Computed values

compound, space group, method, compression modulus [GPa]
LiFeI4, I-4, PET-OMat-S (machine-learned potential), 3
CsCdGaCl6, P312, DFT-PBEsol, 18
K3AgO2, Ibam, DFT-PBEsol, 33
LiCu6Ge, P-6m2, MACE-MPA-0 (machine-learned potential), 106
PtAuCuZn, Pmmm, DFT-PBEsol, 189
Ba2IrH5, I4mm, DFT-PBEsol, 39
RaMg2TeS2, Immm, DFT-PBEsol, 47
Sn3Si2, I41/amd, HISS, 65
LaAgW2O8, I-4, DFT-PBEsol, 81
Hf2NbIn, P4/mmm, DFT-PBEsol, 119
CsKBrI, R3m, PBEsol+D3, 16
Sr2GaO3H, I4mm, MACE-MPA-0 (machine-learned potential), 83